Computed values

tetragonal Mg₃SeTe₂ (I4̄m2) by DFT-LDA -> bulk modulus 44 GPa
InGa2N3 (I-4m2), -1.5% uniaxial strain along [001] by DFT-LDA -> calculated band gap 0.78 eV
orthorhombic AgKPdSr (Amm2) by SevenNet-l3i5 (machine-learned potential) -> shear modulus (Hill average) 10.69 GPa, Young's modulus (Hill average) 27.88 GPa, Poisson's ratio (Hill average) 0.303, longitudinal speed of sound in a polycrystal 2.909 km/s, transverse speed of sound in a polycrystal 1.546 km/s, elastic Debye temperature 162.6 K
rhombohedral C₂Ge₂Hf₅Sn (R3m) by r2SCAN+SOC -> formation energy -0.12 eV per atom
tetragonal N₄Ti₄Zr (I4/m), biaxially strained by -1.5% in the (001) plane by r2SCAN meta-GGA -> lattice constant a 6.771 Å, lattice constant c 4.255 Å, density 5.767 g/cm³, mean distance to the nearest neighbour 2.058 Å, shortest distance from Ti to its first shell of neighbours 2.039 Å, longest distance from Ti to its first shell of neighbours 2.128 Å
trigonal Hf₂S₁₀Sn₃ (P3̄m1) by r2SCAN+D3(BJ) -> lattice constant a 3.647 Å, lattice constant c 29.62 Å, density 5.031 g/cm³, mean distance to the nearest neighbour 2.557 Å
monoclinic Cd₂S₂Se₃TeZn₄ (C2) by DFT (PBEsol) -> volume 24.0 Å³ per atom
trigonal F₆NaScSr (P312) by PET-MAD-S 1.6 (machine-learned potential) -> lowest optical phonon at the zone centre (negative if imaginary) 66.32 cm⁻¹
rhombohedral Mg₄OSe₇ (R3) by r2SCAN meta-GGA -> hole mass (harmonic mean over directions) 0.760 m_e, shear modulus (Hill average) 24.56 GPa, Young's modulus (Hill average) 64.10 GPa, highest zone-centre vibration of the computed cell 496.1 cm⁻¹, energy of mixing from MgO2 and MgSe2 in the Pa-3 structure 53.73 meV/atom, Poisson's ratio (Hill average) 0.305
monoclinic HfMgN₄TiZn (P2/m) by r2SCAN meta-GGA -> lattice constant a 5.312 Å, lattice constant b 3.112 Å, lattice constant c 5.379 Å, density 7.362 g/cm³, mean distance to the nearest neighbour 2.143 Å, β of the conventional cell 109.3 °
monoclinic AlCaGaLaSi₂ (C2/m) by r2SCAN meta-GGA -> density 4.095 g/cm³, mean distance to the nearest neighbour 2.668 Å, lattice constant a 19.31 Å, lattice constant b 4.164 Å, lattice constant c 7.217 Å, β of the conventional cell 111.9 °
trigonal Ga₂MnNi₃ (P3̄m1), biaxially strained by -0.75% in the (0001) plane by SevenNet-0 (machine-learned potential) (remark: without LO-TO splitting) -> highest zone-center phonon frequency 235 cm⁻¹